a-InGaZnO4 at a low density of 4.75 g/cm³, In atom (with a share of the trapped electrons; neighbours O at 2.13, 2.15 and 2.16 Å; nearest metal Zn at 2.51 Å; 2.85 Å from the defect) at interstitial H (charge -1; as a hydroxyl; nearest metals Ga at 2.4 Å, In at 2.5 Å, Zn at 2.7 Å, In at 2.9 Å and In at 3.0 Å)
functional: DFT-r2SCAN
remark: such values missed their lab check, which had only other elements; a learned potential made the glass; metals trap two of the electrons, and in HSE06 such forms are almost never as stable as charge +1; the sign means little, as η is near 1
quadrupole coupling constant C_Q of ¹¹⁵In: 348 MHz
quadrupole asymmetry parameter η: 0.88